When an O atom (bonded to 1 In, 2 Ga and 1 Zn; 2.88 Å from the defect) at an O vacancy holding one H (charge +1; as H on metal; the missing O was bonded to 1 In, 1 Ga and 2 Zn; nearest metals Zn at 1.7 Å, Zn at 1.8 Å, Ga at 2.1 Å, In at 3.0 Å and Zn at 3.2 Å) in a-InGaZnO4 cooled at a rate of 3 × 10¹² K/s is calculated with r²SCAN (remark: not checked against measurements; a learned potential made the glass; includes a lasting rearrangement of the glass; without the cell's charged background, about 0.2 eV higher per unit of positive charge; with the core hole its sign may differ), the initial-state O 1s binding-energy shift (relative to its element's mean in the defect-free film) is 0.52 eV and the initial-state O 1s binding-energy shift (relative to the same atom without the defect) is 0.05 eV.